Computed values

AgLaSb2 (P4/nmm, #129), P = 8 GPa | LDA | density of electronic states g(E) within roughly 0.2 eV on either side of the Fermi level: 0.269 states/eV per atom
ZrB2 (zirconium diboride) (P6/mmm, #191), in the TaB2 lattice | r²SCAN | density of electronic states g(E) within roughly 0.2 eV on either side of the Fermi level: 0.096 states/eV per atom | directionally averaged bare plasma frequency: 4.755 eV | basal-plane Drude plasma energy ħω_p: 4.877 eV | ħω_p,c: 4.502 eV | mean ρ_0 × λ over crystal directions: 21.83 10⁻¹⁶ Ω m² | bulk resistivity × MFP, basal plane: 20.46 10⁻¹⁶ Ω m²
MoCo2Al (P4/mmm), on the lattice of NbCo2Al | GGA-PBEsol | density of electronic states g(E) within roughly 0.2 eV on either side of the Fermi level: 0.596 states/eV per atom | mean carrier speed at the Fermi energy: 3.333 10⁵ m/s | directionally averaged bare plasma frequency: 4.478 eV | basal-plane Drude plasma energy ħω_p: 4.567 eV | ħω_p,c: 4.294 eV | mean ρ_0 × λ over crystal directions: 11.57 10⁻¹⁶ Ω m²
AuIr (P-6m2, #187) | GGA-PBE | density of electronic states g(E) within roughly 0.2 eV on either side of the Fermi level: 1.494 states/eV per atom | mean carrier speed at the Fermi energy: 2.996 10⁵ m/s | maximum atom-resolved spin moment: 0.001 μ_B | spin polarisation in the vicinity of the Fermi level: -11.64 %
Hf2TiZrN4 (I-4m2) | RPBE | density of electronic states g(E) within roughly 0.2 eV on either side of the Fermi level: 0.369 states/eV per atom
Hg2S (Pn-3m) | GGA-PBE (remark: doubtful) | density of electronic states g(E) within roughly 0.2 eV on either side of the Fermi level: 0.702 states/eV per atom
YB6 (yttrium hexaboride) (Pm-3m, #221), (001)-plane biaxial strain: +4.5%, cell clamped out of plane | r²SCAN | density of electronic states g(E) within roughly 0.2 eV on either side of the Fermi level: 0.130 states/eV per atom | E_strain: 56.37 meV/atom | average in-plane stress (σ_xx + σ_yy)/2 (tensile > 0): 18.62 GPa
face-centered cubic palladium, -1% (001) biaxial strain | GGA-PBEsol | density of electronic states g(E) within roughly 0.2 eV on either side of the Fermi level: 2.101 states/eV per atom | mean carrier speed at the Fermi energy: 2.984 10⁵ m/s | directionally averaged bare plasma frequency: 7.538 eV | basal-plane Drude plasma energy ħω_p: 7.540 eV | ħω_p,c: 7.534 eV | mean ρ_0 × λ over crystal directions: 3.982 10⁻¹⁶ Ω m² [lab value: unstrained Pd (Fm-3m): plasma energy 5.67 eV (from infrared Drude fit, optical), plasma energy 6.5 eV (crystalline, Drude range up to 0.16 eV, damping 0.16 eV, optical)]